Computed values

1. Sc3AsSe2 [R-3m], spin-orbit: if heavy: r2SCAN meta-GGA r2SCAN resistivity of a square wire of width 8 nm at room temperature, including any spin-orbit correction 45.0 μΩ·cm
2. YBiO4 [P2/c]: strained cells' stresses (r²SCAN) AMSET input longitudinal modulus 187 GPa